Calculated properties

| crystal | symmetry | system | theory | remark | r2SCAN+U direction-averaged lattice thermal conductivity κ$_L$ at room temperature [W m⁻¹ K⁻¹] | smallest principal value of the lattice thermal conductivity tensor at room temperature from the Boltzmann transport equation with r²SCAN+U [W m⁻¹ K⁻¹] | lattice thermal conductivity anisotropy κ$_{max}$/κ$_{min}$ at room temperature (r2SCAN+U, BTE) |
|---|---|---|---|---|---|---|---|
| Ba2NiWO6 | Fm-3m | temperature: 300 | Boltzmann equation in r2SCAN+U | without scattering by spins | 6.19 | 6.19 | 1.00 |